Simulation summary

With DFT (PBEsol), we obtain for a single Bi adatom on one-layer MoSe2 (remark: the same calculation in r2SCAN+rVV10 missed its lab check on barriers; a closer site of lower spin may have been missed) a hopping diffusion barrier in the easiest direction of 0.062 eV.